Calculated properties

[r2SCAN+rVV10] vanadium on Mo's site in free-standing monolayer MoS2 (2H) under 2% biaxial compression (remark: not checked against measurements): E_f (q = 0) relative to bcc V and bcc Mo = 0.25 eV
[r2SCAN+rVV10] Co-doped 2H-WS2 monolayer (free-standing) with Co replacing W and a neighbouring adsorbed H atom (remark: not checked against measurements): formation energy when neutral (from hcp Co, H2 gas and bcc W) = 3.57 eV
[r2SCAN+rVV10] Zr_W in free-standing monolayer 2H-WSe2 (remark: a lower bound, as the guest's own compounds aren't counted; not checked against measurements): neutral-state formation energy at W-rich chemical potentials, with hexagonal close-packed zirconium as the Zr source = -1.19 eV, neutral-state formation energy at Se-rich chemical potentials, with hexagonal close-packed zirconium as the Zr source = -2.81 eV